First-principles data

According to vdW-DF2, aniline adsorbed on Ru(0001), with a quarter layer of O in hcp hollows (2×2) (coverage 0.99 per nm², intact) has a shortest interfacial N-Ru bond, adsorbate N to substrate Ru of 2.36 Å.